Simulation summary

formula, space group, case, functional, remark, result
unsupported (100) slab of rutile GeO₂ (space group P42/mnm) containing 6 cation layers, -, "2×2 surface unit cell, area 51 Å², H₂O adsorbed on both sides, 3 on each", r2SCAN+rVV10, not checked against measurements; sensitive to the arrangement of H; the k-mesh can miss a band edge, IP (average of both sides) 6.90 eV; electron affinity E_vac − E_C (avg. of both sides) 4.05 eV; theoretical VBM–CBM gap (counting any surface states) 2.85 eV
alpha-Al₂O₃, "R-3c, No. 167", "defect pair of substitutional Y on the Al site and substitutional C on the O site (Y_Al–C_O), charge 0, spin 1, about C1 symmetry, nucleus: O with 3 Al at 1.83 to 2.02 Å and 1 Y at 2.26 Å, 2.69 Å from the atom with the most spin", HSE06 hybrid DFT, -, Fermi contact hyperfine coupling a_iso of ¹⁷O -12.6 MHz; anisotropic ¹⁷O hyperfine coupling constant b (A∥ = a + 2b) -4.43 MHz; oxygen-17 quadrupole coupling constant (QCC) 2.78 MHz; electric field gradient asymmetry parameter 0.76; net unpaired spin inside the atomic Voronoi polyhedron 0.052 electrons; spin-up minus spin-down s occupation in the atom's PAW sphere 0.003 electrons
a-Ga-Zn-O (cation ratio Ga:Zn = 1:1), -, "O atom (neighbours Ga at 1.83 Å (which has 4 O), Ga at 1.83 Å (4 O), Zn at 1.95 Å (4 O)), sample 5, generated by quenching, no defect introduced", HSE06 ΔSCF on r2SCAN geometries, not checked against measurements; a learned potential made the glass, O 1s XPS binding energy shift vs. the mean over O atoms in the defect-free film 0.24 eV
gas-phase dissociative electron attachment e⁻ + Al(OEt)3 → Al(OEt)2 + OEt⁻, -, -, CCSD(T)//ωB97X-D3(BJ), not checked against measurements, 0 K thermochemical threshold energy 3.32 eV
AlN, -, "defect pair of substitutional Li on the Al site and substitutional B on the Al site (Li_Al–B_Al), charge 0, spin 1, about C1 symmetry, nucleus: Al with 4 N at 1.87 to 1.91 Å, 4.57 Å from the atom with the most spin", r2SCAN on HSE06 geometries, -, quadrupole coupling constant C_Q(²⁷Al) 4.71 MHz; net unpaired spin inside the atomic Voronoi polyhedron -0.005 electrons
Ir(100) with adsorbed BF, -, -, RPBE//rev-vdW-DF2, the same calculation in rev-vdW-DF2 missed its lab check, "formation energy (gas-phase references: BH₃, HF, H₂) -3.23 eV"
otherwise H-terminated Si(001)-2×1, -, "band of the rock of SiH3 bonded to Si (mixed with the motion of the slab's own bonds; Si-Cl stretch of Cl bonded to Si; 2 modes per cell) at the reacting site after the step SiH3Cl(g) → SiH3* + Cl* (at the two atoms of one dimer (bare Si and bare Si)), 2.4 nm² surface cell", GGA-PBEsol, the product may have lower forms, harmonic vibrational frequency (intensity-weighted average) 504 cm-1
m-HfO₂(-111) fluorinated to 18.3 F per nm², -, "reaction Hf* + 4 F* + iPrOH(g) → Hf vacancy + HfF3(OiPr)(g) + HF(g) at a top Hf atom (originally bonded to 6 F; already out on the surface, 6.3 Å from its lattice site), rebuilt surface geometry, in-plane cell area 1.31 nm²", ωB97M-V//r2SCAN+rVV10, "r2SCAN+rVV10 missed its lab check on which materials etch; the surface has many rebuilt forms, and lower ones may exist; the surface is metastable, as it has a lower form", ΔE_overall per atom removed 2.89 eV
m-HfO₂, -, "defect pair of substitutional Nb on the Hf site and substitutional La on the Hf site (Nb_Hf–La_Hf), charge +2, spin 1, about C1 symmetry, nucleus: Nb with 7 O at 1.87 to 2.27 Å, part of the defect, 7.77 Å from the atom with the most spin", PBEsol on HSE06 geometries, transition-metal guests' couplings missed their lab check, A_iso(⁹³Nb) -0.39 MHz; anisotropic hyperfine constant b of ⁹³Nb (A∥ = a + 2b) 0.07 MHz
"cluster-model (Si10, H-capped, (100)-like) edge Si(OH)₂-Si bond under oxidation by H₂O₂ with F⁻ in aqueous solution", -, "microsolvated by 3 additional waters, 1 M etchant with its components preassociated, oxidation via a stepwise route", ωB97M-V/SMD//B3LYP-D4, this method missed its lab check, "Gibbs free energy of the reactant complex relative to the separated reactants at 25 °C -2.5 kJ mol⁻¹; ΔG‡(TS1) vs. separated reactants (Si–F formation, 25 °C) 33.1 kJ mol⁻¹; Gibbs energy change from the separated reactants to the first intermediate (adduct) at 25 °C 11.7 kJ mol⁻¹; relative Gibbs energy of TS2 (Si-Si cleavage, 25 °C, separated reactants = 0) 17.2 kJ mol⁻¹; G_rel of intermediate 2 after bond scission and attachment of a new group to the center (25 °C, reference: separated reactants) 3.7 kJ mol⁻¹; Gibbs energy of the third transition state relative to the separated reactants (Si-O forms, O-O breaks and 2 H transfers, 25 °C) 58.5 kJ/mol"
α-cristobalite SiO2(101) with 4.9 single silanols per nm², -, "N atom (in C4H12N2Sb; bonded to 2 C and Sb; one of 2 alike) of the adsorbed product of the step O-H* + Sb(NMe2)3 → O-Sb(NMe2)2* + HNMe2, coverage 0.61 per nm²", HSE06 ΔSCF on r2SCAN+rVV10 geometries, "not checked against measurements; the product may have lower forms; less sure, as electrons probably drifted into a level that the hole pulls down", core-level N 1s binding-energy shift (relative to N bonded to 2 C and Sb in gaseous Sb(NMe2)3) 0.54 eV
ZnO, -, "substitutional As on the Zn site (As_Zn), spin-polarized, total moment 1 μB at charge state +2 and 0 μB at charge state +1", HSE06 hybrid DFT, one charge is never the lowest (negative U); such energies were too low in their lab check, vertical emission energy for radiative electron capture at charge state +2 0.06 eV; optical ionization energy (vertical) for hole detrapping from charge +2 2.48 eV
CH₃CHCH₂ on the Al/Ru-terminated (110) surface of RuAl, -, -, rev-vdW-DF2, -, change in zero-point energy upon adsorption 0 eV; adsorbate net charge from Bader charge analysis -0.40 e; adsorption-induced work function change at a coverage of one adsorbate per 1.01 nm² -0.44 eV; highest-frequency harmonic mode of the adsorbate 3013 cm-1
non-crystalline In–Ga–Zn oxide with [In]:[Ga]:[Zn] = 3:2:1, -, "O atom (bonded to 1 In, 2 Ga and 1 Zn; 2.34 Å from the defect) at an O vacancy holding one H (charge -1; as H on metal; the missing O was bonded to 1 In, 2 Ga and 1 Zn; nearest metals Ga at 1.8 Å, Ga at 2.2 Å, In at 2.5 Å, Ga at 3.0 Å and Zn at 3.2 Å)", r2SCAN meta-GGA, "such values missed their lab check; a learned potential made the glass; it may ionize in a larger cell; metals trap two of the electrons, and in HSE06 such forms are almost never as stable as charge +1; includes a lasting rearrangement of the glass; the sign means little, as η is near 1", C_Q (e²qQ/h) of ¹⁷O -3.19 MHz; quadrupolar asymmetry parameter η_Q 0.90
freestanding (-111)-oriented monoclinic HfO₂ (P21/c) thin film with a thickness of 6 cation layers, -, "2×1 cell, bare, 2 La on Hf sites and 1 O vacancy per 87 Å² cell, dopants in the middle layers", r2SCAN+rVV10, not checked against measurements, energy to incorporate lanthanum from hexagonal La₂O₃ while expelling monoclinic HfO₂ 1.243 eV per La; magnitude of the change in the vacuum-level step ΔE_vac due to doping 0.41 eV
elementary step *N₂H₄ → 2 *NH₂ on Mo(110) in the presence of 2.7 preadsorbed N(CH₃)₂ species per nm², -, supercell area of 1.12 nm², harmonic transition-state theory on rev-vdW-DF2, this method missed its lab check on clean surfaces' barriers, "log10(k_f/s⁻¹) at 200 °C 12.0; log10(k_f/s⁻¹) at 300 °C 12.3; log10(k_f/s⁻¹) at 400 °C 12.5; log10 k_b (s⁻¹ per site, unit coverages) at 300 °C -14.4"